First-principles data

formula	space group	theory	result
CaFeF$_{4}$	I4/mcm	r2SCAN+U shifted to the HSE06 gap	direct optical absorption onset E$_{onset}$ at 1 μm⁻¹ 5.93 eV; theoretical excess of the optical onset over the energy gap 1.86 eV; direct optical absorption onset E$_{onset}$ at 10 μm⁻¹ 7.76 eV; α$_{direct}$ at λ = 589 nm 0.00 per μm; ideal solar cell efficiency for a 0.5 μm thick absorber with direct absorption only 0.0 %
TlCuF$_{5}$	C2/c	HSE06 hybrid DFT	theoretical E$_{gap}$ 3.25 eV
HfAg	P4/nmm	r2SCAN meta-GGA	colour parameter L* 79; redness (a*) 1; CIE b* 0.00; chroma C* 1
Sr$_{3}$Pt$_{8}$Ge	R3m	r2SCAN meta-GGA	N(E$_{F}$) including spin-orbit coupling 0.55 per eV per atom
La$_{2}$AuAs	Cmcm	r2SCAN+rVV10	mean Bader charge on lanthanum atoms 1.57 e; mean Bader charge on gold atoms -1.40 e; mean Bader charge on arsenic atoms -1.73 e
Co$_{5}$PdPt$_{6}$	Cmmm	r2SCAN meta-GGA	on-site magnetic moment m_Pd 0.32 μ_B
La2Ni4GeSi3	P-4m2	r2SCAN meta-GGA	mean Bader charge on lanthanum atoms 1.53 e; mean Bader charge on nickel atoms -0.56 e; mean Bader charge on germanium atoms -0.21 e; mean Bader charge on silicon atoms -0.20 e
Sr12Pd6Bi	Im-3	r2SCAN meta-GGA	V$_{zz}$ at the Pd nucleus 6.02 ×10²¹ V/m²; asymmetry parameter η of the Pd EFG tensor 0.88; Pd quadrupolar coupling magnitude 96.0 MHz; highest Pd NQR frequency 25.9 MHz; V$_{zz}$ at the Bi nucleus 0.00 ×10²¹ V/m²